rev-vdW-DF2 predicts that an ordered monolayer of the carboxylic acid C12H22O2 (R-COOH → RCOO* + H*, R = undec-10-enyl, H* on a surface anion) on bare rutile SnO2(110) (2.33 molecules per nm², 1 per cell) (remark: not checked against measurements; sensitive to the slab's thickness) has a reaction energy per molecule (from the uncoated surface and the gas, negative if favourable) of -3.26 eV and a reaction energy per area (from the uncoated surface and the gas, negative if favourable) of -7.6 eV/nm².
HSE06 gives a magnesium-on-aluminum substitution paired with a sulfur-on-nitrogen substitution in w-aluminium nitride (charge +1, spin 1/2, about Cs symmetry, nucleus: Al with 4 N at 1.86 to 1.96 Å, 1.96 Å from the atom with the most spin) (remark: the isotropic part lacks core polarization) a principal ²⁷Al hyperfine value (smallest in size) of -20.8 MHz, a principal ²⁷Al hyperfine value (middle in size) of -28.5 MHz and a principal ²⁷Al hyperfine value (largest in size) of -28.7 MHz.
PBE0-D3(BJ)//ωB97X-D3(BJ) predicts that LaCl₃(tetrahydrofuran) → LaCl₂(tetrahydrofuran) + Cl• (gas phase) (thf: tetrahydrofuran) (remark: not checked against measurements) has a bond dissociation energy at 0 K of 5.53 eV.
r²SCAN predicts that an oxygen-on-nitrogen substitution paired with a gallium-site vacancy in alpha-gallium mononitride (net spin 1 μB at charge -1 and 0 μB at charge -2) has a mass-weighted displacement ΔQ between the charge states (-1/-2) of 1.43 amu^½ Å and a largest displacement of an atom between the charge states (-1/-2) of 0.09 Å.